First-principles data

Ir (space group Fm-3m, cubic), suspended (111)-oriented film, 0.44 nm in thickness,, 2 monolayers, 300 K, transport along [10-1] by PBEsol on rescaled r2SCAN geometries (remark: not checked against measurements) → width-normalized ballistic conductance at ΔE_F = -0.2 eV 13.1 G₀/nm, width-normalized ballistic conductance at ΔE_F = -0.1 eV 12.5 G₀/nm, width-normalized ballistic conductance at ΔE_F = +0.1 eV 13.0 G₀/nm, width-normalized ballistic conductance at ΔE_F = +0.2 eV 12.2 G₀/nm
Ta (space group Im-3m, cubic), suspended (111)-oriented film, 0.67 nm in thickness,, 7 monolayers, 300 K, transport along [1-21] by DFT (r2SCAN) (remark: not checked against measurements; magnetic here, unlike the bulk, perhaps spuriously; functionals differ widely on its moments) → width-normalized ballistic conductance at ΔE_F = -0.2 eV 5.64 G₀/nm, width-normalized ballistic conductance at ΔE_F = -0.1 eV 4.69 G₀/nm, width-normalized ballistic conductance at ΔE_F = +0.1 eV 4.41 G₀/nm, width-normalized ballistic conductance at ΔE_F = +0.2 eV 6.26 G₀/nm
NiSi (space group Pnma, orthorhombic), suspended (010)-oriented film, 1.84 nm in thickness,, 11 monolayers, 300 K, transport along [001] by PBEsol on rescaled r2SCAN geometries (remark: not checked against measurements) → Sharvin conductance per unit width 10.9 G₀/nm, ballistic conductance per unit cross-sectional area 0.462 ×10¹⁵ S/m², ballistic conductance per unit area relative to bulk 0.903, CRTA conductivity divided by the bulk value at identical τ 0.635
CoSi2 (space group Fm-3m, cubic), suspended (110)-oriented film, 3.01 nm in thickness,, 16 monolayers, 300 K, transport along [001] by DFT (r2SCAN) (remark: not checked against measurements) → width-normalized ballistic conductance at ΔE_F = -0.2 eV 21.5 G₀/nm, width-normalized ballistic conductance at ΔE_F = -0.1 eV 21.4 G₀/nm, width-normalized ballistic conductance at ΔE_F = +0.1 eV 21.6 G₀/nm, width-normalized ballistic conductance at ΔE_F = +0.2 eV 21.3 G₀/nm
AlIr (space group Pm-3m, cubic), suspended (110)-oriented film, 0.64 nm in thickness,, slab of 3 atomic layers, ordered Cl adlayer (7.9 atoms/nm²) on the top surface, 300 K, transport along [1-10] by DFT (r2SCAN) (remark: not checked against measurements; the adsorbed atoms are so close that they probably repel and overlap) → width-normalized ballistic conductance at ΔE_F = -0.2 eV 3.78 G₀/nm, width-normalized ballistic conductance at ΔE_F = -0.1 eV 3.87 G₀/nm, width-normalized ballistic conductance at ΔE_F = +0.1 eV 3.14 G₀/nm, width-normalized ballistic conductance at ΔE_F = +0.2 eV 2.95 G₀/nm
PtSi (space group Pnma, orthorhombic), suspended (010)-oriented film, 0.18 nm in thickness,, 1 ML, T = 300 K, I ∥ [100] by RPBE on rescaled r2SCAN geometries (remark: not checked against measurements; as cut, the layer is separate chains rather than a bonded sheet; partly reconstructed from the ideal cut) → width-normalized ballistic conductance at ΔE_F = -0.2 eV 1.42 G₀/nm, width-normalized ballistic conductance at ΔE_F = -0.1 eV 0.916 G₀/nm, width-normalized ballistic conductance at ΔE_F = +0.1 eV 0.457 G₀/nm, width-normalized ballistic conductance at ΔE_F = +0.2 eV 0.736 G₀/nm
NbAs (space group I41md), free-standing 1.77 nm thick (001) film, 12 atomic layers, unlike faces with the top one Nb-terminated, with 8.3 F atoms/nm² adsorbed in an ordered layer on the top face, 300 K, current along the more conductive in-plane <100> axis by RPBE on rescaled r2SCAN geometries (remark: not checked against measurements) → width-normalized ballistic conductance at ΔE_F = -0.2 eV 10.7 G₀/nm, width-normalized ballistic conductance at ΔE_F = -0.1 eV 9.80 G₀/nm, width-normalized ballistic conductance at ΔE_F = +0.1 eV 5.53 G₀/nm, width-normalized ballistic conductance at ΔE_F = +0.2 eV 4.51 G₀/nm
Ru (space group P6_3/mmc, hexagonal), suspended (0001)-oriented film, 1.71 nm in thickness,, slab of 8 atomic layers, ordered F adlayer (7.9 atoms/nm²) on the top surface, 300 K, transport along [1-100] by RPBE on rescaled r2SCAN geometries (remark: not checked against measurements) → width-normalized ballistic conductance at ΔE_F = -0.2 eV 29.7 G₀/nm, width-normalized ballistic conductance at ΔE_F = -0.1 eV 30.3 G₀/nm, width-normalized ballistic conductance at ΔE_F = +0.1 eV 30.3 G₀/nm, width-normalized ballistic conductance at ΔE_F = +0.2 eV 31.7 G₀/nm